First-principles data

Calculations on Mg$_{3}$Ti$_{2}$O$_{7}$ (space group Cmc2$_{1}$) with r2SCAN yield an effective electron mass in the c direction of 1.3 m_e, an electron effective mass along [010] of 3.8 m_e and an effective mass of electrons along the crystallographic a axis of 10 m_e. Calculations on Na$_{2}$Ho$_{2}$B$_{2}$TeO$_{10}$ (space group P2$_{1}$/c) with r2SCAN yield a m$_{e}$* at 3° from the ab-plane normal of 0.58 m_e, an electron effective mass along [010] of 0.68 m_e and an effective electron mass at 3° to the a direction of 0.95 m_e. With r2SCAN, we obtain for Sr2ZnSi2O7 (space group P-421m) a m$_{e}$* (∥ ab) of 0.44 m_e and an effective electron mass in the c direction of 0.50 m_e. With r2SCAN+U, we obtain for MnAsO$_{4}$·H$_{2}$O (space group C2/c) an effective electron mass at 12° to the a direction of 3.4 m_e, an electron effective mass along [010] of 8.2 m_e and a m$_{e}$* at 12° from the ab-plane normal of 16 m_e. Calculations on NH$_{2}$TeF$_{5}$ (space group P2$_{1}$) with r2SCAN+rVV10 yield an electron effective mass at 4° from [101] of 0.80 m_e, an electron effective mass along [010] of 0.86 m_e and an electron effective mass at 4° from [10$\bar{1}$] of 1.1 m_e. Calculations on CrNbF$_{6}$ (space group I4/mmm) with r2SCAN+U yield an effective electron mass in the c direction of 34 m_e. With r2SCAN+U, we obtain for triclinic W$_{2}$NbMnLi$_{4}$O$_{12}$ (space group No. 1) an electron effective mass m$_{e}$* (17° off the b-axis) of 0.47 m_e and an effective electron mass at 17° to the a direction of 0.54 m_e. With r2SCAN, we obtain for YCuZnP$_{2}$ (space group P3m1) a m$_{e}$* (∥ ab) of 0.40 m_e and an effective electron mass in the c direction of 0.34 m_e. With r2SCAN, we obtain for Ba3InAl2O8 (space group C2/m) an effective mass of electrons along the crystallographic a axis of 4.0 m_e and an electron effective mass along [010] of 6.2 m_e. With r2SCAN+rVV10, we obtain for SrCdBiI (space group R$\bar{3}$m) a m$_{e}$* (∥ ab) of 0.053 m_e and an effective electron mass in the c direction of 5.8 m_e. With r2SCAN, we obtain for SrB$_{2}$S$_{4}$ (space group Cc) an electron effective mass at 9° from [10$\bar{1}$] of 0.70 m_e, an electron effective mass at 14° from [101] of 1.4 m_e and an electron effective mass along [010] of 3.1 m_e. Calculations on W$_{3}$Te$_{4}$Se$_{2}$ (space group P3m1) with r2SCAN+rVV10 yield a m$_{e}$* (∥ ab) of 0.31 m_e. Calculations on Co$_{2}$P$_{2}$O$_{7}$ (space group C2/c) with r2SCAN+U yield an electron effective mass along [010] of 16 m_e and an effective mass of electrons along the crystallographic a axis of 23 m_e. With r2SCAN, we obtain for SnTaV3O12 (space group R3c) a m$_{e}$* (∥ ab) of 4.2 m_e and an effective electron mass in the c direction of 1.5 m_e. With r2SCAN+rVV10, we obtain for C6H4N6O8Pb3 (space group C2/c) an electron effective mass at 13° from [101] of 0.83 m_e, an electron effective mass at 5° from [10$\bar{1}$] of 2.2 m_e and an electron effective mass along [010] of 2.2 m_e. Calculations on CoFe$_{3}$(PO$_{4}$)$_{4}$ (space group Pm) with r2SCAN+U yield an effective mass of electrons along the crystallographic a axis of 8.6 m_e and an electron effective mass along [010] of 20 m_e. With r2SCAN+rVV10, we obtain for TbErGeBr$_{2}$ (space group P3m1) a m$_{e}$* (∥ ab) of 0.22 m_e and an effective electron mass in the c direction of 1.1 m_e. Calculations on K5AuPoO2 (space group P4/mmm) with r2SCAN+rVV10 yield a m$_{e}$* (∥ ab) of 0.82 m_e and an effective electron mass in the c direction of 1.3 m_e. With r2SCAN+rVV10, we obtain for Rb$_{2}$Nd$_{2}$PaSe$_{6}$ (space group C2/m) an effective electron mass at 8° to the a* axis of 1.3 m_e, an electron effective mass along [010] of 1.5 m_e and an effective mass of electrons at an angle of 8° to the crystallographic c axis of 2.0 m_e. Calculations on Na2PmAcTe4 (space group P2/m) with r2SCAN+rVV10 yield an effective electron mass at 3° to the a* axis of 0.64 m_e and an effective electron mass m*$_{e}$ (⊥ to that direction) of 0.45 m_e. With r2SCAN+rVV10, we obtain for Tl$_{3}$AgI$_{5}$ (space group P$\bar{6}$2c) an effective electron mass in the c direction of 0.096 m_e. With r2SCAN+rVV10, we obtain for CsAgYCl$_{5}$ (space group C2/c) an electron effective mass at 10° from [101] of 0.49 m_e, an electron effective mass along [010] of 0.71 m_e and an electron effective mass at 19° from [10$\bar{1}$] of 1.1 m_e. With r2SCAN+rVV10, we obtain for Hg2In2ZrCl6 (space group C2/m) an effective mass of electrons at an angle of 6° to the crystallographic c axis of 0.15 m_e, an electron effective mass along [010] of 1.6 m_e and an effective electron mass at 6° to the a* axis of 1.8 m_e. With r2SCAN+rVV10, we obtain for Tl$_{3}$BiSb$_{2}$Te$_{6}$ (space group C2/m) a m$_{e}$* at 3° from the ab-plane normal of 0.17 m_e and an effective electron mass m*$_{e}$ (⊥ to that direction) of 0.13 m_e.